Simulation summary

r2SCAN gives Li3Ag3Sn2 (space group #25) a volume per atom of 18.0 A^3/atom.